{"formula": "isolated neutral B–I atom pair", "case": "lowest potential curve found, separated-atom asymptote set to zero", "xc": "scalar-relativistic ωB97M-V", "remark": "not checked against measurements", "V(r = 1.1 Å) [eV]": 39.04, "V(r = 1.2 Å) [eV]": 24.53, "V(r = 1.3 Å) [eV]": 14.56, "V(r = 1.4 Å) [eV]": 7.819, "V(r = 1.5 Å) [eV]": 3.348, "V(r = 1.6 Å) [eV]": 0.437}
{"formula": "an isolated pair of neutral Lu and Os atoms", "case": "lowest electronic state found, relative to the separate atoms", "xc": "scalar-relativistic MP2", "remark": "not checked against measurements; lacks spin-orbit coupling, which matters here; far from CCSD(T), as second order isn't enough", "V(r = 1.5 Å) [eV]": 14.56, "V(r = 1.6 Å) [eV]": 5.986, "V(r = 2 Å) [eV]": -4.202}
{"formula": "isolated neutral Sc–As atom pair", "case": "lowest potential curve found, separated-atom asymptote set to zero", "xc": "scalar-relativistic ωB97M-V", "remark": "not checked against measurements", "V(r = 2 Å) [eV]": -1.010, "V(r = 2.2 Å) [eV]": -1.772}
{"formula": "isolated neutral H–Hf atom pair", "case": "lowest potential curve found, separated-atom asymptote set to zero", "xc": "scalar-relativistic ωB97M-V", "remark": "not checked against measurements", "V(r = 0.3 Å) [eV]": 488.3, "V(r = 0.35 Å) [eV]": 333.7, "V(r = 0.4 Å) [eV]": 236.4}
{"formula": "isolated neutral Co–Rb atom pair", "case": "lowest potential curve found, separated-atom asymptote set to zero", "xc": "scalar-relativistic PBE0", "remark": "not checked against measurements", "V(r = 1.2 Å) [eV]": 40.91, "V(r = 1.3 Å) [eV]": 25.90, "V(r = 1.4 Å) [eV]": 16.45, "V(r = 1.5 Å) [eV]": 10.58, "V(r = 1.6 Å) [eV]": 6.944, "V(r = 1.8 Å) [eV]": 2.816}
{"formula": "isolated neutral Si–Co atom pair", "case": "lowest potential curve found, separated-atom asymptote set to zero", "xc": "scalar-relativistic ωB97M-V", "remark": "not checked against measurements", "V(r = 0.5 Å) [eV]": 751.5, "V(r = 0.6 Å) [eV]": 433.8, "V(r = 0.7 Å) [eV]": 259.6, "V(r = 0.8 Å) [eV]": 152.0, "V(r = 0.9 Å) [eV]": 88.91, "V(r = 1 Å) [eV]": 52.84}
{"formula": "an isolated pair of neutral Li and Te atoms", "case": "lowest electronic state found, relative to the separate atoms", "xc": "scalar-relativistic CCSD(T)", "remark": "not checked against measurements", "V(r = 0.35 Å) [eV]": 911.7, "V(r = 0.4 Å) [eV]": 654.5, "V(r = 0.45 Å) [eV]": 487.2, "V(r = 0.5 Å) [eV]": 372.3, "V(r = 0.6 Å) [eV]": 224.7, "V(r = 0.7 Å) [eV]": 137.1}
{"formula": "isolated neutral Be–Zn atom pair", "case": "lowest potential curve found, separated-atom asymptote set to zero", "xc": "scalar-relativistic CCSD(T)", "remark": "not checked against measurements", "V(r = 0.1 Å) [eV]": 8511.7, "V(r = 0.125 Å) [eV]": 5929.4, "V(r = 0.15 Å) [eV]": 4312.7, "V(r = 0.2 Å) [eV]": 2459.4, "V(r = 0.25 Å) [eV]": 1509.2, "V(r = 0.3 Å) [eV]": 986.8}